Q: What does PBEsol on HSE06 geometries give for Sc on Zr's site next to interstitial H in monoclinic ZrO2 [P21/c] (charge +1, spin 1/2, about C1 symmetry, nucleus: O with 1 H at 1.85 Å, 2 Zr at 2.07 to 2.20 Å and 1 Sc at 2.11 Å, 2.68 Å from the atom with the most spin) (remark: a lower, rearranged state exists)?
A: The isotropic ¹⁷O hyperfine coupling a is -10.7 MHz, the axial ¹⁷O hyperfine coupling b (A∥ = a + 2b) is -17.5 MHz, the quadrupole coupling eQVzz/h of ¹⁷O is -1.56 MHz and the net spin on the atom (in its Voronoi cell) is 0.115 electrons.

Q: What does PBEsol on HSE06 geometries give for a Ca substitutional on Al in sapphire (Al$_{2}$O$_{3}$) (charge +2, spin 3/2, about C3 symmetry, nucleus: O with 4 Al at 1.85 to 1.99 Å, 2.65 Å from the atom with the most spin, mean of 3 alike) (remark: the ground state is unsure)?
A: The isotropic ¹⁷O hyperfine coupling a is -0.65 MHz, the axial ¹⁷O hyperfine coupling b (A∥ = a + 2b) is -2.16 MHz, the quadrupole coupling eQVzz/h of ¹⁷O is 1.81 MHz and the net spin on the atom (in its Voronoi cell) is 0.039 electrons.

Task: estimate the r²SCAN on HSE06 geometries result for a Sn substitutional on Hf neighboring the Li interstitial in m-HfO$_{2}$ (charge 0, spin 1/2, about C1 symmetry, nucleus: O with 3 Hf at 2.11 to 2.24 Å and 1 Sn at 2.20 Å, 2.2 Å from the atom with the most spin) (remark: this charge is never the stable one; in a test radical the isotropic part was over 25% off the all-electron value).
Answer: isotropic ¹⁷O hyperfine coupling a -66.9 MHz and axial ¹⁷O hyperfine coupling b (A∥ = a + 2b) -7.52 MHz

Task: estimate the r²SCAN on HSE06 geometries result for Pt on Hf's site in HfZrO4 [Pc] (polar orthorhombic phase, Hf and Zr in alternate (001) planes, charge +1, spin 1/2, about C1 symmetry, nucleus: O with 1 Pt at 1.97 Å and 2 Zr at 2.06 to 2.22 Å, 2.91 Å from the atom with the most spin) (remark: in a test radical the isotropic part was over 25% off the all-electron value).
Answer: isotropic ¹⁷O hyperfine coupling a -10.0 MHz and axial ¹⁷O hyperfine coupling b (A∥ = a + 2b) -7.99 MHz

Task: estimate the HSE06 result for B on Si's site next to interstitial Na in alpha-quartz SiO2 [P3221] (charge -1, spin 1/2, about C1 symmetry, nucleus: O with 2 Si at 1.60 to 1.72 Å and 1 Na at 2.16 Å, 1.72 Å from the atom with the most spin) (remark: this charge is never the stable one).
Answer: isotropic ¹⁷O hyperfine coupling a -17.9 MHz, axial ¹⁷O hyperfine coupling b (A∥ = a + 2b) -1.22 MHz, quadrupole coupling eQVzz/h of ¹⁷O -5.67 MHz, field-gradient asymmetry η 0.21, net spin on the atom (in its Voronoi cell) 0.011 electrons and net s spin on the atom (in its PAW sphere) 0.002 electrons

Task: estimate the HSE06 result for a Cd substitutional on Ti in tetragonal SrTiO$_{3}$ [I4/mcm, #140] (charge -1, spin 1/2, about C1 symmetry, nucleus: O with 1 Ti at 1.91 Å, 1 Cd at 2.22 Å and 2 Sr at 2.45 to 2.51 Å, 2.24 Å from the atom with the most spin) (remark: this charge is never the stable one; some of the distortion may be the host's own).
Answer: isotropic ¹⁷O hyperfine coupling a -43.9 MHz, axial ¹⁷O hyperfine coupling b (A∥ = a + 2b) -68.4 MHz, quadrupole coupling eQVzz/h of ¹⁷O -8.58 MHz, field-gradient asymmetry η 0.19, net spin on the atom (in its Voronoi cell) 0.423 electrons and net s spin on the atom (in its PAW sphere) 0.008 electrons

Task: estimate the HSE06 result for an Al substitutional on Mg neighboring a Ti substitutional on Mg in rock salt MgO (charge +1, spin 1, about C2v symmetry, nucleus: O with 5 Mg at 2.05 to 2.11 Å and 1 Ti at 2.17 Å, 2.17 Å from the atom with the most spin, mean of 2 alike).
Answer: isotropic ¹⁷O hyperfine coupling a 1.02 MHz, axial ¹⁷O hyperfine coupling b (A∥ = a + 2b) -1.57 MHz, quadrupole coupling eQVzz/h of ¹⁷O 0.29 MHz, field-gradient asymmetry η 0.59, net spin on the atom (in its Voronoi cell) 0.047 electrons and net p spin on the atom (in its PAW sphere) 0.012 electrons

Q: What does PBEsol on HSE06 geometries give for a Ca substitutional on Ga neighboring a Cl substitutional on O in monoclinic Ga$_{2}$O$_{3}$ (charge +2, spin 1, on the Ga site with 4 O at a mean 1.84 Å and the O site with 3 Ga at a mean 1.91 Å, about C1 symmetry, nucleus: O with 2 Ga at 1.85 to 1.90 Å and 1 Ca at 2.15 Å, 3.83 Å from the atom with the most spin)?
A: The isotropic ¹⁷O hyperfine coupling a is -30.6 MHz, the axial ¹⁷O hyperfine coupling b (A∥ = a + 2b) is -32.1 MHz, the quadrupole coupling eQVzz/h of ¹⁷O is 7.35 MHz and the net spin on the atom (in its Voronoi cell) is 0.414 electrons.

Q: What does r²SCAN on HSE06 geometries give for Ni on Ti's site in rutile TiO2 [P42/mnm] (charge +2, spin 1, about Cs symmetry, nucleus: O with 3 Ti at 1.93 to 2.04 Å, 2.75 Å from the atom with the most spin) (remark: a lower, rearranged state exists; the ground state is unsure; in a test radical the isotropic part was over 25% off the all-electron value)?
A: The isotropic ¹⁷O hyperfine coupling a is -6.09 MHz and the axial ¹⁷O hyperfine coupling b (A∥ = a + 2b) is 2.74 MHz.

Q: What does r²SCAN on HSE06 geometries give for an Al substitutional on Ge neighboring an Al substitutional on Ge in rutile GeO$_{2}$ [P4$_{2}$/mnm, #136] (charge 0, spin 1, about Cs symmetry, nucleus: O with 1 Al at 1.98 Å and 2 Ge at 1.98 to 2.04 Å, 2.86 Å from the atom with the most spin) (remark: in a test radical the isotropic part was over 25% off the all-electron value)?
A: The isotropic ¹⁷O hyperfine coupling a is -32.7 MHz and the axial ¹⁷O hyperfine coupling b (A∥ = a + 2b) is -41.9 MHz.

Task: estimate the PBEsol on HSE06 geometries result for a Ga substitutional on In neighboring a Zn substitutional on In in bixbyite In$_{2}$O$_{3}$ [Ia$\bar{3}$, #206] (charge 0, spin 1/2, on the In site with 6 O at a mean 2.18 Å and the In site with 6 O at a mean 2.19 Å, about C1 symmetry, nucleus: O with 1 Ga at 1.97 Å and 2 In at 2.20 to 2.23 Å, 2.74 Å from the atom with the most spin) (remark: a lower, rearranged state exists).
Answer: isotropic ¹⁷O hyperfine coupling a -2.48 MHz, axial ¹⁷O hyperfine coupling b (A∥ = a + 2b) -11.8 MHz, quadrupole coupling eQVzz/h of ¹⁷O -2.38 MHz and net spin on the atom (in its Voronoi cell) 0.075 electrons